First-principles data

r2SCAN meta-GGA predicts that Ge at the coincidence interface of Ru(0001) with bcc Ta(110) (one solute atom per 0.76 nm², matched at 6:5 surface cells, rotated by 19.5°, Ta strained by 0.2% and -1.8%) (remark: not checked against measurements; an idealized interface, with no sites tried inside the Ta; the conductor would break within itself first) has a surface segregation energy, substitutional solute in bulk Ru to the Ru fracture surface, negative if bound of -1.70 eV.
r2SCAN meta-GGA gives Mn at the (20-21)[1-210] symmetric tilt grain boundary in hcp Ru (one solute atom per 0.72 nm²) (remark: not checked against measurements; the host has moments that may be an artifact) an E(solute at its most stable site on either fracture surface) − E(solute on a substitutional site in bulk Ru) of -0.90 eV.
r2SCAN meta-GGA predicts that Ni-segregated Ru(0001)/TaN(0001) coincidence interface, with TaN in the WC prototype and N-terminated (one solute atom per 1.01 nm², matched at 16:13 surface cells, rotated by 13.9°, TaN strained by 2.2% and 2.2%) (remark: not checked against measurements; an idealized interface, with no sites tried inside the TaN; the fracture surfaces are metastable) has an E_seg^FS, solute from a bulk substitutional site in Ru to the TaN fracture surface (negative = binding) of -0.35 eV.
r2SCAN+rVV10 predicts that phosphorus at the coincidence interface joining Ru(0001) to a graphene bilayer (one solute atom per 0.82 nm², matched at 13:16 surface cells, rotated by 13.9°, graphene strained by -1% and -1%) (remark: not checked against measurements; an idealized interface, with no sites tried inside the graphene) has a surface segregation energy, substitutional solute in bulk Ru to the Ru fracture surface, negative if bound of -2.59 eV.